TiPtSi₂(100) surface (Pmn2₁), 4.0 Å slab / PBE / surface energy per unit area 1.12 J m⁻²
Al₂GaPAs₂ (P1) / PBE+D3 (remark: doubtful: it includes the strain energy of another functional's geometry) / ΔH_mix relative to Ga₃PAs₂ (P3m1) and Al₃PAs₂ (P3m1) 2.374 meV/atom
L12 ScPt3 (Pm-3m), Zr substituting for Sc, 1 in 8 / PBE / unit-cell edge length a 4.005 Å / mean dopant–neighbour distance over the 12 closest atoms 2.835 Å / relative change in mean atomic volume 0.336 %
GdY₂N₃ (P3̄m1) / SevenNet-l3i5+D3(BJ) (machine-learned potential) / heat of formation -1.83 eV/atom